[r2SCAN on HSE06 geometries] hexagonal boron nitride, Mg_B–V_N pair, at the measured lattice, charge -1, spin 1/2, about Cs symmetry, nucleus: B with 2 N at 1.46 to 1.55 Å, with the most spin, mean of 2 alike (remark: in a test radical the isotropic part was over 25% off the all-electron value): isotropic ¹¹B hyperfine coupling constant = 34.4 MHz, ¹¹B anisotropic hyperfine constant b (A∥ = a + 2b) = 18.1 MHz